Calculated properties

When interstitial O (1.2 Å outside the electrode's outer plane that the polarization points towards; nearest its centre are O at 0.0 Å, Hf at 2.0 Å and Ti at 2.1 Å) in a stack of o-Hf$_{0.5}$Zr$_{0.5}$O$_{2}$ layer with TiN(111) contacts on both sides and a surplus of 5.6 O atoms per nm² is calculated with PBEsol on r2SCAN geometries (remark: atoms' shifts narrowly missed their lab check; one small model of the interface; the oxide has a head-to-head domain wall; includes a wider rearrangement of the stack; atoms move off their sites), the change in initial-state N 1s binding energy caused by the defect at one atom 3.0 Å from its centre is 0.00 eV, the change in initial-state O 1s binding energy caused by the defect at one atom 3.0 Å from its centre is -0.04 eV, the change in initial-state O 1s binding energy caused by the defect at one atom 3.1 Å from its centre is 0.02 eV, the initial-state ΔBE(O 1s) due to the defect (avg. of 3 atoms, 3.2 Å from defect center) is 0.00 eV and the change in initial-state Ti 2p binding energy caused by the defect at one atom 3.5 Å from its centre is 0.00 eV. We ran PBEsol on HSE06 geometries on interstitial H (charge -1; 5.1 Å into the Al0.25Ga0.75N from the interface at the metal face (0001) of Al0.25Ga0.75N; nearest its centre are H at 0.0 Å, Al at 1.8 Å and Ga at 1.9 Å) in a stack of Si$_{3}$N$_{4}$/Al$_{0.25}$Ga$_{0.75}$N (polar faces) (remark: atoms' shifts narrowly missed their lab check; one small model of the interface) and found that its defect-induced ΔE$_{B}$(N 1s) (initial state, one atom 2.4 Å from the defect center, higher of 2 distinct values there) is -0.53 eV, its initial-state ΔBE(Ga 2p) due to the defect (avg. of 3 atoms, 2.6 Å from defect center) is -0.34 eV, its change in initial-state Ga 2p binding energy caused by the defect at one atom 3.7 Å from its centre is -0.45 eV, its change in initial-state N 1s binding energy caused by the defect at one atom 3.7 Å from its centre is -0.35 eV, its change in initial-state Al 2p binding energy caused by the defect at one atom 3.7 Å from its centre is -0.49 eV and its change in initial-state Ga 2p binding energy caused by the defect at one atom 3.8 Å from its centre is -0.40 eV. When F on O's site (2.0 Å into the monoclinic ZrO2(010) from the electrode's outer plane; nearest its centre are F at 0.0 Å, Ti at 2.1 Å and Zr at 2.1 Å) in a stack of monoclinic ZrO$_{2}$(010) slab contacted on both sides by TiN(001), with a surplus of 5.5 O atoms nm⁻² is calculated with PBEsol on r2SCAN geometries (remark: atoms' shifts narrowly missed their lab check; one small model of the interface), the change in initial-state N 1s binding energy caused by the defect at one atom 3.5 Å from its centre is 0.08 eV and the change in initial-state Zr 3d binding energy caused by the defect at one atom 3.5 Å from its centre is 0.03 eV. We ran PBEsol on HSE06 geometries on an N vacancy (charge +3; 3.7 Å into the amorphous Si3N4 from the interface at the Ga face (0001) of GaN; nearest its centre are N at 1.5 Å, H at 1.6 Å and Si at 2.1 Å) in a stack of Si$_{3}$N$_{4}$/GaN (polar faces) (remark: atoms' shifts narrowly missed their lab check; one small model of the interface; includes a wider rearrangement of the stack; a bond of the stack has broken; a lower structure may be missing) and found that its initial-state N 1s BE shift due to the defect for the atom with the 2nd highest of 3 distinct values 2.8 Å from its center is 0.58 eV, its initial-state N 1s BE shift due to the defect for the atom with the highest of 3 distinct values 2.8 Å from its center is 1.26 eV, its change in initial-state N 1s binding energy caused by the defect at one atom 2.9 Å from its centre is 0.96 eV, its change in initial-state Si 2p binding energy caused by the defect at one atom 3.0 Å from its centre is 1.06 eV, its change in initial-state N 1s binding energy caused by the defect at one atom 3.1 Å from its centre is 0.93 eV and its change in initial-state N 1s binding energy caused by the defect at one atom 3.2 Å from its centre is 2.51 eV. We ran PBEsol on HSE06 geometries on interstitial H (charge -1; 0.3 Å into the amorphous Al2O3 from the interface at the Ga face (0001) of Al0.25Ga0.75N; nearest its centre are H at 0.0 Å, Ga at 1.7 Å and Al at 1.7 Å) in a stack of Al$_{0.25}$Ga$_{0.75}$N(0001)–Al$_{2}$O$_{3}$ interface structure (remark: atoms' shifts narrowly missed their lab check; one small model of the interface; the glass has partly ordered) and found that its change in initial-state N 1s binding energy caused by the defect at one atom 2.4 Å from its centre is -0.80 eV, its change in initial-state Al 2p binding energy caused by the defect at one atom 2.5 Å from its centre is -0.33 eV, its change in initial-state N 1s binding energy caused by the defect at one atom 2.6 Å from its centre is -0.58 eV, its change in initial-state O 1s binding energy caused by the defect at one atom 2.6 Å from its centre is -0.37 eV, its change in initial-state N 1s binding energy caused by the defect at one atom 2.9 Å from its centre is -0.32 eV and its change in initial-state Al 2p binding energy caused by the defect at one atom 3.3 Å from its centre is -0.54 eV.